compound; symmetry; experiment; functional; result
Sn3GaS7; R-3; -; r2SCAN+rVV10; net magnetic moment μ 0.00 μB/atom
VNbS3; P-6m2; -; r2SCAN+rVV10; "volumetric mass density 4.74 g/cm3; E_hull (compound itself excluded from the hull) 179 meV per atom; cohesive energy 5.38 eV per atom; DOS(E_F) 0.28 per eV per atom"
hollandite-type manganese dioxide; -; MnO2 (pyrolusite, P42/mnm): band gap = 0.25 eV; HSE06; calculated smallest direct band-gap energy E_g,dir 3.12 eV
cobalt monocarbide (CoC); P-3m1; -; r2SCAN+rVV10; E_f 0.19 eV per atom